Compound & Case & Method & Remark & Result \\
\hline
H/Ge(001)-(2×1) & reaction SnH4(g) + H* → SnH3* + H2(g) (exchange with a surface group; the two bonds swap partners) at a surface Ge atom, cell cross-section 2.56 nm² parallel to the surface & rev-vdW-DF2//r2SCAN+rVV10 & not checked against measurements & forward reaction barrier from the adsorbed state 1.42 eV; ΔE$_{TS}$ with reactants at infinite separation as reference 1.21 eV; backward barrier from the adsorbed products 1.92 eV; energetic span of the reaction path, desorption included (largest rise from any state to a later one) 1.42 eV \\
bare Ni(111) surface & reaction TiCl4 → TiCl3* + Cl* (dissociative adsorption), cell cross-section 0.83 nm² parallel to the surface & RPBE//r2SCAN+rVV10 & r2SCAN+rVV10 missed its lab check on barriers & kinetic barrier, largest minimum-to-TS energy rise 0.08 eV; ΔE$_{TS}$ with reactants at infinite separation as reference 0.05 eV; E$_a$,rev (from an intermediate) 0.30 eV; effective energy barrier (largest climb from any state to any later state on the path) 0.27 eV \\
β2 phase of the otherwise clean InAs(001)-(2×4) surface & reaction Cl* + H* → HCl(g) (recombinative desorption) at a threefold atom at the trench's edge and the dimer atom that it bears (In-Cl and As-H), cell cross-section 2.96 nm² parallel to the surface & rev-vdW-DF2//r2SCAN+rVV10 & r2SCAN+rVV10 missed its lab check on barriers & ΔE‡ 0.95 eV; backward barrier from the adsorbed products 0.15 eV; energetic span of the reaction path, desorption included (largest rise from any state to a later one) 1.05 eV \\
amorphous SiO$_2$ (low density) & reaction Si-O + NH3 → Si-NH2 + H-O of one molecule with one Si-O bond, representative scissile bond of 1.61 Å, attacked Si center 4-fold coordinated by O, departing O 2-fold by Si with a bond angle of 146° & PBE0-D3(BJ) on r2SCAN+rVV10 geometries & barely checked against measurements; the glass is a bond-switching model; probably about 0.2 eV too low, to judge by coupled cluster on molecules; the starting state may be no true minimum & activation barrier ΔE‡ referenced to the molecule's most stable precursor state at the bond 2.10 eV \\
InN(0001) with H background coverage around the reaction site & reaction N2H4(g) + CH3* → N2H3* + CH4(g) (exchange with a surface group; the molecule's H atom bonds to the surface group's C atom, and the rest of the molecule stays on the surface) at a surface In atom, 0.75 ML H coverage, H on an adjacent In, 1.30 nm² surface cell & HSE06-D3(BJ)//r2SCAN+rVV10 & not checked against measurements & forward reaction barrier from the adsorbed state 1.45 eV; ΔE$_{TS}$ with reactants at infinite separation as reference -0.21 eV; backward barrier from the adsorbed products 0.33 eV \\
Si$_{0.5}$Ge$_{0.5}$(100)-(2×1):Cl (one Cl per dimer atom) & etch step H(g) → H (on the site's neighbour Si), with none of the surface's bonds parted (the first reaction of H• near the Si-Si back bond of (*Si)2SiCl2; once the site has reacted with 1 Cl2), near the site: one Si that starts bonded to Si at 2.33, Si at 2.35, Si at 2.35 and Ge at 2.41 Å, 1.22 nm² cell & HSE06-D3(BJ)//r2SCAN+rVV10 & this method missed its lab check on barriers; another bond may react more easily; includes the strain of a crowded layer; one random arrangement of the alloy; semilocal DFT tends to lower or remove radicals' barriers; the saddle may be that of another motion & ΔE‡ relative to the adsorbed reactants 0.14 eV; saddle-point energy relative to the separated-reactant asymptote 0.11 eV; activation energy of the reverse reaction 0.78 eV; overall reaction barrier, taken as the greatest climb from any state to one after it 0.14 eV \\
Si(111), with one H on each top Si atom & etch step (*Si)SiI3 + I2(g) → *SiI + SiI4(g) (I2 breaking the last Si-Si back bond; once the site has reacted with 2 HI), 1.15 nm² cell & rev-vdW-DF2//r2SCAN+rVV10 & r2SCAN+rVV10 missed its lab check on barriers; a higher saddle may lie on the way; a lower path may exist; other bonds change too; the etchant has already bound at the start; the saddle may be that of another motion & activation barrier from an intermediate 1.40 eV; saddle-point energy relative to the separated-reactant asymptote 0.44 eV \\
otherwise bare GaAs(110) & reaction H* + H* → H2(g) (recombinative desorption) at two bonded surface atoms (Ga-H and Sb-H), cell cross-section 1.35 nm² parallel to the surface & ωB97M-V//r2SCAN+rVV10 & r2SCAN+rVV10 missed its lab check on barriers & ΔE‡ 1.34 eV; backward barrier from the adsorbed products 1.48 eV \\
NH$_2$/NH-terminated β-Si$_3$N$_4$(0001) (6.0 and 6.0 nm⁻², respectively) & reaction Al-N-H* + AlCl3 → Al-N-AlCl2* + HCl (next cycle's ligand exchange; following N-H* + AlMe3 → N-AlMe2* + CH4 and then N-AlMe2* + NH3 → N-AlMe(NH2)* + CH4 and then N-AlMe(NH2)* + NH3 → N-Al(NH2)2* + CH4; the grafted Al is bonded to one N and two NH2 of the surface), calculated in a cell of 1.50 square nanometers & HSE06-D3(BJ)//r2SCAN+rVV10 & r2SCAN+rVV10 missed its lab check on barriers & barrier height ΔE‡ referenced to the adsorbed reactant state 0.91 eV; saddle-point energy relative to the reactant asymptote -1.99 eV; E$_a$,rev from an intermediate 0.19 eV; overall barrier for reaction and desorption, taken as the largest uphill energy difference from any earlier to any later state 1.75 eV \\
hydroxylated monoclinic ZrO2(-111), with 2.3 terminal OH, 2.3 bridging OH and 2.3 H2O per nm² & etch step *Zr + *OH + HF(g) + NH3(g) → *Zr-F + H2O(g) + NH3(g) (HF turning OH into H2O, with NH3 as the proton's relay), 1.33 nm² cell & rev-vdW-DF2//r2SCAN+rVV10 & not checked against measurements; a higher saddle may lie on the way; the saddle covers only a later part of the step & ΔE‡ relative to the adsorbed reactants 0.10 eV; saddle-point energy relative to the separated-reactant asymptote -1.91 eV \\
amorphous GeS2 & reaction Ge-S + NH3 → Ge-NH2 + H-S of one molecule with one Ge-S bond, at the bond with the lowest transition state found & rev-vdW-DF2 on r2SCAN+rVV10 geometries & barely checked against measurements; a learned potential made the glass; probably about 0.2 eV too low, to judge by coupled cluster on molecules; the attacked bond doesn't fully break & activation barrier ΔE‡ referenced to the molecule's most stable precursor state at the bond 1.55 eV \\
amorphous InGaZnO$_4$ with a surface OH density of 6.9 nm⁻² & reaction O-H* + ZrCp(NMe2)3 → O-Zr(C5H5)(NMe2)2* + HNMe2 (first ligand exchange), calculated in a cell of 1.16 square nanometers & rev-vdW-DF2//r2SCAN+rVV10 & r2SCAN+rVV10 missed its lab check on barriers; a barrierless path may exist; a higher saddle may lie on the way; one patch of a glass that a learned potential made & barrier height ΔE‡ referenced to the adsorbed reactant state 1.08 eV; saddle-point energy relative to the reactant asymptote -1.18 eV; backward activation energy from the adsorbed product complex 0.69 eV; overall barrier for reaction and desorption, taken as the largest uphill energy difference from any earlier to any later state 1.08 eV \\
hydroxylated bixbyite Y$_2$O$_3$(111) with 3.1×10¹⁴ cm⁻² bridging OH groups & reaction O-H* + WF6 → O-WF5* + HF (first ligand exchange), cell cross-section 1.94 nm² parallel to the surface & ωB97M-V//r2SCAN+rVV10 & r2SCAN+rVV10 missed its lab check on barriers; a higher saddle may lie on the way; a more strongly bound state lies off this path; other bonds change too & forward reaction barrier from the adsorbed state 1.76 eV \\
ZnF2(110) & ligand transfer F* + SiCl3(CH3) → Cl* + SiFCl2(CH3), which hands Cl to a top Zn atom (originally bonded to 5 F), 1.65 nm² cell & ωB97M-V//r2SCAN+rVV10 & r2SCAN+rVV10 missed its lab check on barriers & intrinsic barrier from the adsorbed state 0.74 eV; saddle-point energy relative to the separated reactants -0.21 eV; backward barrier from the adsorbed product state 1.02 eV \\
clean Si(001)-(2×1) under +3.0% biaxial strain & reaction In (second layer) + Si (top layer) → In (top layer) + Si (second layer) (direct exchange between the top two layers; the two bonded atoms swap places directly, with no adatom or vacancy to help), cell cross-section 2.51 nm² parallel to the surface & rev-vdW-DF2//r2SCAN+rVV10 & not checked against measurements; a bare dimer is flat rather than buckled in some state; its electronic state is in doubt; on this stretched face a flat dimer may be lower & ΔE‡ 0.86 eV; reverse reaction barrier 1.55 eV \\
Si$_{30}$B$_8$O$_{72}$ model of borosilicate glass with four B for every 15 Si & reaction Si-O + NH3 → Si-NH2 + H-O of one molecule with one Si-O bond, averaged over 3 representative bonds & r2SCAN+rVV10 & barely checked against measurements; the glass is a bond-switching model; probably about 0.2 eV too low, to judge by coupled cluster on molecules; at some sites it includes the molecule's move from another atom, where it may react more easily & activation barrier ΔE‡ referenced to the molecule's most stable precursor state at the bond 2.02 eV \\
(100) LiF & ligand transfer F* + TaCl5 → Cl* + TaFCl4, which hands Cl to a top Li atom (originally bonded to 5 F), simulation cell with a 1.18 nm² cross-section parallel to the surface & RPBE//r2SCAN+rVV10 & r2SCAN+rVV10 missed its lab check on barriers; a higher saddle may lie on the way; a lower path may exist; the saddle may be that of another motion & intrinsic barrier from the adsorbed state 0.67 eV; saddle-point energy relative to the separated reactants 0.58 eV; backward barrier from the adsorbed product state 0.27 eV; effective barrier including desorption, defined as the largest rise from any state to a later state 0.67 eV \\
silicon-rich hydrogenated amorphous silicon nitride (SiN:H) with 13% H (modelled as Si52N56H16) & reaction Si-N + HCl → Si-Cl + H-N of one molecule with one Si-N bond, at the bond with the lowest transition state found & rev-vdW-DF2 on r2SCAN+rVV10 geometries & barely checked against measurements; the glass is a bond-switching model; probably about 0.2 eV too low, to judge by coupled cluster on molecules; the attacked bond doesn't fully break & activation barrier ΔE‡ referenced to the molecule's most stable precursor state at the bond 0.14 eV \\
clean (2×2)-reconstructed GaAs(111)B surface & reaction H2O(g) → OH* + H* (dissociative adsorption) at two atoms of one trimer (bare As and bare As), cell cross-section 1.66 nm² parallel to the surface & HSE06-D3(BJ)//r2SCAN+rVV10 & r2SCAN+rVV10 missed its lab check on barriers & forward reaction barrier from the adsorbed state 2.73 eV; ΔE$_{TS}$ with reactants at infinite separation as reference 2.46 eV; effective energy barrier (largest climb from any state to any later state on the path) 2.73 eV \\
bare (110) surface of GaSb & etch step *GaF + HF(g) → *GaF-F + H (on 1 Sb), where F is shared with Ga (HF splitting its H-F bond; once the site has reacted with 1 HF), computational cell spanning 1.58 nm² in the surface plane & HSE06-D3(BJ)//r2SCAN+rVV10 & not checked against measurements & ΔE‡ relative to the adsorbed reactants 0.73 eV; saddle-point energy relative to the separated-reactant asymptote 0.05 eV; activation energy of the reverse reaction 0.29 eV \\
a-Si:H with C_H = 10 at.% (simulation cell: H$_{12}$Si$_{108}$) & reaction Si-Si + H2S → Si-SH + H-Si of one molecule with one Si-Si bond, one scissile bond of 2.39 Å, chosen for a low-energy TS, Si under attack linked to 4 Si, leaving-group Si linked to 4 Si at 94°, 120° and 124° to the scissile bond & r2SCAN+rVV10 & barely checked against measurements; a learned potential made the glass; other bonds change too; probably about 0.2 eV too low, to judge by coupled cluster on molecules & activation barrier ΔE‡ referenced to the molecule's most stable precursor state at the bond 0.79 eV \\
F-covered amorphous HfO$_2$ (6.7 F atoms/nm²) & ligand transfer F* + AlCl3 → Cl* + AlFCl2, which hands Cl to a top Hf atom (originally bonded to 5 F and 1 O), simulation cell with a 1.19 nm² cross-section parallel to the surface & RPBE//r2SCAN+rVV10 & r2SCAN+rVV10 missed its lab check on barriers; a higher saddle may lie on the way; one patch of a glass that a learned potential made; the barrier may be largely the molecule's release from another site; the saddle may be that of another motion; the surface is metastable, as it has a lower form & intrinsic barrier from the adsorbed state 0.28 eV; saddle-point energy relative to the separated reactants -0.33 eV; backward barrier from the adsorbed product state 0.51 eV; effective barrier including desorption, defined as the largest rise from any state to a later state 0.92 eV \\
bare GaP(110) surface & etch step (*Cl)2(*PH)GaCl → the surface without it + GaCl3(g) (GaCl3 leaving; once the site has reacted with 3 HCl), simulation cell with a 1.25 nm² cross-section parallel to the surface & HSE06-D3(BJ)//r2SCAN+rVV10 & not checked against measurements; no saddle was found & kinetic barrier 2.03 eV \\
amorphous GeO2 & reaction Ge-O + HBr → Ge-Br + H-O of one molecule with one Ge-O bond, at the bond with the lowest transition state found & rev-vdW-DF2 on r2SCAN+rVV10 geometries & barely checked against measurements; a learned potential made the glass; probably about 0.2 eV too low, to judge by coupled cluster on molecules; the attacked bond doesn't fully break; a higher saddle may lie on the way & activation barrier ΔE‡ referenced to the molecule's most stable precursor state at the bond 0.15 eV \\